DFT results

formula & system & method & remark & quadrupole coupling C_Q of ⁶⁷Zn [MHz] & field-gradient asymmetry η \\
\hline
melt-quenched amorphous InGaZnO$_{4}$ (quench rate 270 K/ps) & Zn atom (neighbours O at 1.92, 1.98 and 2.00 Å; H at 1.70 Å; nearest metal Zn at 2.82 Å; 1.7 Å from the defect) at interstitial H (charge -1; as H on metal; nearest metals Zn at 1.7 Å, In at 1.8 Å, Ga at 2.5 Å, Zn at 3.3 Å and Zn at 3.3 Å) & LAK on r2SCAN geometries & such values missed their lab check; a learned potential made the glass; usually not the lowest form at this charge & 23.4 & 0.70 \\